Calculated properties

PBE gives CdZnS₂ (cadmium zinc sulfide) (space group #156) (-2% biaxial strain in the (11-20) plane) a volume of 22.8 Å³ per atom.
revPBE predicts that the Cs-Rb-Ga compound CsRbGa₆ (space group #8) (remark: doubtful: it includes the strain energy of another functional's geometry) has a formation energy of -0.20 eV per atom.
PBE predicts that Ni₂CoTeO₆ (space group #146) (+1.5% shear strain between [11-20] and [0001]) (remark: doubtful) has an energy relative to the unstrained cell of 0.440 meV/atom.
PBEsol predicts that a sheet of ScSbSeTe2 (-2.4% biaxial strain in its plane) has a mean distance to the nearest neighbour of 2.847 Å, a height between the outermost atoms of 6.993 Å, a shortest distance from Se to its first shell of neighbours of 2.819 Å and a longest distance from Se to its first shell of neighbours of 2.997 Å.